Computed values

formula; symmetry; method; result
Pd2SnSb; P-6m2, #187; r²SCAN; "electrons per atom (filled shells, Sb 5s) 1.7; band centre from the Fermi level (filled shells, Sb 5s) -9.63 eV; electrons per atom (filled shells, Sb 5p) 3.3; band centre from the Fermi level (filled shells, Sb 5p) -3.52 eV"
LaRhAl11; C2/m, #12; r²SCAN; "electrons per atom (filled shells, Al 3p) 2.1; band centre from the Fermi level (filled shells, Al 3p) -4.27 eV"
Fe3(O2)4(PO4)2; P-1, #2; r²SCAN+U+rVV10; "electrons per atom (filled shells, Fe 3d) 5.9; band centre from the valence band top (filled shells, Fe 3d) -4.68 eV; electrons per atom (filled shells, P 3p) 1.0; band centre from the valence band top (filled shells, P 3p) -6.08 eV; electrons per atom (filled shells, O 2p) 4.5; band centre from the valence band top (filled shells, O 2p) -4.42 eV"
C18H17BrO2S; P-1; r²SCAN+rVV10; "electrons per atom (filled shells, C 2p) 2.8; band centre from the valence band top (filled shells, C 2p) -4.69 eV; electrons per atom (filled shells, H 1s) 0.7; band centre from the valence band top (filled shells, H 1s) -5.13 eV; electrons per atom (filled shells, O 2p) 4.5; band centre from the valence band top (filled shells, O 2p) -4.05 eV"
GaCrAsO6; P42nm, #102; r²SCAN+U; "electrons per atom (filled shells, Ga 4s) 0.5; band centre from the valence band top (filled shells, Ga 4s) -6.80 eV; electrons per atom (filled shells, Ga 4p) 0.7; band centre from the valence band top (filled shells, Ga 4p) -4.88 eV; electrons per atom (filled shells, Cr 3d) 3.9; band centre from the valence band top (filled shells, Cr 3d) -3.29 eV"
Sr3Ta2O2N4; I4/mmm, #139; r²SCAN; "electrons per atom (filled shells, Ta 5d) 2.7; band centre from the Fermi level (filled shells, Ta 5d) -4.69 eV; electrons per atom (filled shells, O 2p) 5.1; band centre from the Fermi level (filled shells, O 2p) -5.54 eV; electrons per atom (filled shells, N 2p) 4.4; band centre from the Fermi level (filled shells, N 2p) -3.12 eV"
Bi5Se5S2; C2/m, #12; r²SCAN+rVV10; "electrons per atom (filled shells, Bi 6s) 2.0; band centre from the Fermi level (filled shells, Bi 6s) -11.49 eV; electrons per atom (filled shells, Bi 6p) 2.3; electrons per atom (filled shells, Se 4p) 4.6; band centre from the Fermi level (filled shells, Se 4p) -3.47 eV; electrons per atom (filled shells, S 3p) 4.6"
Pd2PtCu4; Immm, #71; r²SCAN; "electrons per atom (filled shells, Pd 4d) 9.4; band centre from the Fermi level (filled shells, Pd 4d) -2.68 eV; electrons per atom (filled shells, Pt 5d) 9.2; band centre from the Fermi level (filled shells, Pt 5d) -3.10 eV; electrons per atom (filled shells, Cu 3d) 9.8; band centre from the Fermi level (filled shells, Cu 3d) -2.35 eV"
Mg2VRh3; P4/mmm, #123; r²SCAN; "electrons per atom (filled shells, V 3d) 3.7; band centre from the Fermi level (filled shells, V 3d) -2.66 eV; electrons per atom (filled shells, Rh 4d) 8.6; band centre from the Fermi level (filled shells, Rh 4d) -2.68 eV"
ZrMn6Fe6; Cm, #8; r²SCAN; "electrons per atom (filled shells, Zr 4d) 3.1; band centre from the Fermi level (filled shells, Zr 4d) -2.17 eV; electrons per atom (filled shells, Mn 3d) 5.7; band centre from the Fermi level (filled shells, Mn 3d) -2.83 eV; electrons per atom (filled shells, Fe 3d) 6.8; band centre from the Fermi level (filled shells, Fe 3d) -2.47 eV"
Ta4Mo3; C2/m, #12; r²SCAN; "electrons per atom (filled shells, Ta 5d) 3.9; band centre from the Fermi level (filled shells, Ta 5d) -2.03 eV; electrons per atom (filled shells, Mo 4d) 5.3; band centre from the Fermi level (filled shells, Mo 4d) -2.06 eV"
C11H11NO3S; P-1, #2; r²SCAN+rVV10; "electrons per atom (filled shells, C 2p) 2.7; band centre from the valence band top (filled shells, C 2p) -5.43 eV; electrons per atom (filled shells, H 1s) 0.7; band centre from the valence band top (filled shells, H 1s) -5.98 eV; electrons per atom (filled shells, O 2p) 4.6; band centre from the valence band top (filled shells, O 2p) -4.47 eV"
ZnC4N2S4O8F12; P21/c, #14; r²SCAN+rVV10; "electrons per atom (filled shells, S 3p) 1.7; band centre from the valence band top (filled shells, S 3p) -6.64 eV; electrons per atom (filled shells, O 2p) 4.8; band centre from the valence band top (filled shells, O 2p) -2.93 eV; electrons per atom (filled shells, F 2p) 5.3; band centre from the valence band top (filled shells, F 2p) -5.03 eV"
tetragonal pentaerythritol (C5H12O4); -; r²SCAN+rVV10; "electrons per atom (filled shells, C 2p) 2.8; band centre from the valence band top (filled shells, C 2p) -4.62 eV; electrons per atom (filled shells, H 1s) 0.7; band centre from the valence band top (filled shells, H 1s) -5.39 eV; electrons per atom (filled shells, O 2p) 4.8; band centre from the valence band top (filled shells, O 2p) -3.40 eV"
Ga2Po5; I4/m, #87; r²SCAN+rVV10; "electrons per atom (filled shells, Ga 4s) 1.2; band centre from the valence band top (filled shells, Ga 4s) -6.12 eV; electrons per atom (filled shells, Ga 4p) 1.9; band centre from the valence band top (filled shells, Ga 4p) -4.33 eV; electrons per atom (filled shells, Po 6p) 4.1; band centre from the valence band top (filled shells, Po 6p) -2.22 eV"
CaAg2V4O12; P4/nbm, #125; r²SCAN; "electrons per atom (filled shells, Ag 4d) 9.8; band centre from the valence band top (filled shells, Ag 4d) -1.48 eV; electrons per atom (filled shells, V 3d) 2.9; band centre from the valence band top (filled shells, V 3d) -4.28 eV; electrons per atom (filled shells, O 2p) 4.8; band centre from the valence band top (filled shells, O 2p) -3.44 eV"